Computed values

Compound & Space group & System & Functional & Remark & Result \\
\hline
monoclinic hafnium oxide & - & titanium interstitial, net magnetization 1 μB (q = +3), 0 μB (q = +2) & DD-r2SCAN & the spin is unsure; a lower electronic state was found; the host also self-traps holes; such barriers missed their lab check, and real ones can be far lower & Marcus capture barrier (hole capture at charge +2) 1.88 eV \\
diamond cubic silicon & - & manganese interstitial, net magnetization 5 μB (q = +2), 4 μB (q = +1) & r²SCAN & the carrier changes its orbital on the way; such barriers missed their lab check, and real ones can be far lower & Marcus capture barrier (electron capture at charge +2) 1.78 eV; classical capture barrier from the configuration-coordinate curves (hole capture at charge +1) 0.01 eV; Marcus capture barrier (hole capture at charge +1) 0.01 eV \\
alpha-quartz silica & - & interstitial silicon, spin-polarized, total moment 0 μB at charge state +4 and 1 μB at charge state +3, not the lowest-energy structure but a metastable one at charge state +3 & HISS & one charge is never the lowest (negative U); an unsure charge correction; the carrier changes its orbital on the way; one vibration describes it poorly; from an extrapolated curve; such barriers missed their lab check, and real ones can be far lower & Marcus capture barrier (electron capture at charge +4) 0.13 eV; Marcus capture barrier (hole capture at charge +3) 0.00 eV \\
zincblende Si₀.₅Ge₀.₅ & F-43m & germanium monovacancy, ordered compound, not a random alloy, M_tot(q = 0) = 0 μB, M_tot(q = -1) = 1 μB & HSE & the same atoms are lower as another defect; the spin is unsure; such barriers missed their lab check, and real ones can be far lower & Marcus capture barrier (electron capture at charge 0) 0.22 eV; Marcus capture barrier (hole capture at charge -1) 0.16 eV \\
beta-silicon nitride & - & silicon-site niobium, net magnetization 1 μB (q = 0), 2 μB (q = -1) & HISS & such barriers missed their lab check, and real ones can be far lower & Marcus capture barrier (electron capture at charge 0) 0.57 eV \\
4H-SiC & P63mc & interstitial Si, net spin 0 μB at charge +4 and 1 μB at charge +3, in a metastable form at charge +3 & r²SCAN & one charge is never the lowest (negative U); an unsure charge correction; the carrier changes its orbital on the way; from an extrapolated curve; such barriers missed their lab check, and real ones can be far lower & Marcus capture barrier (electron capture at charge +4) 0.86 eV; Marcus capture barrier (hole capture at charge +3) 0.94 eV \\
wurtzite GaN & P63mc & Ga on N's site, net spin 1 μB at charge +3 and 2 μB at charge +2, in a metastable form at charge +2 & HISS & one charge is never the lowest (negative U); one vibration describes it poorly; such barriers missed their lab check, and real ones can be far lower & Marcus capture barrier (electron capture at charge +3) 0.38 eV \\
beta-gallium oxide & C2/m & gallium monovacancy, on Ga bonded to 4 O at 1.84 Å on average, magnetization 1 μB per cell at charge 0 and 2 μB per cell at charge -1, not the lowest-energy form at charge 0 & HSE & one charge is never the lowest (negative U); may be a broken-symmetry spin state; other motions may carry the capture; the carrier changes its orbital on the way; such barriers missed their lab check, and real ones can be far lower & Marcus capture barrier (electron capture at charge 0) 0.63 eV \\
IGZO (InGaZnO₄) & P2/m & zinc-site lithium, ordered-cation model, N↑ − N↓ equivalent to 1 μB at q = 0 and 0 μB at q = -1 & HSE & the carrier changes its orbital on the way; from an extrapolated curve; such barriers missed their lab check, and real ones can be far lower & Marcus capture barrier (electron capture at charge 0) 0.22 eV; classical capture barrier from the configuration-coordinate curves (hole capture at charge -1) 0.10 eV; Marcus capture barrier (hole capture at charge -1) 0.09 eV \\
bixbyite indium oxide & - & indium-site vanadium, In site type: 6 × O at mean 2.19 Å, spin polarization 1 μB at q = +1 and 2 μB at q = 0 & DD-r2SCAN & the carrier changes its orbital on the way; the host also self-traps holes; such barriers missed their lab check, and real ones can be far lower & Marcus capture barrier (hole capture at charge 0) 0.37 eV \\